## Cl at the bcc Mo Σ9 (221)[1-10] symmetric tilt GB, areal solute density 1/0.89 nm⁻²
r2SCAN results
remark: not checked against measurements
free-surface segregation energy from a substitutional site in bulk Mo (negative if bound) (solute at its most stable site on either fracture surface): -6.63 eV

## Ru segregated to the coincidence interface between Mo(001) and TiN(001), areal solute density 1/0.79 nm⁻², commensurate 8:9 surface cells, θ = 45°, ε(TiN) = -0.7%, -0.7%
r2SCAN results
remark: not checked against measurements; an idealized interface, with no sites tried inside the TiN
free-surface segregation energy from a substitutional site in bulk Mo (negative if bound) (solute on the Mo fracture surface): -1.05 eV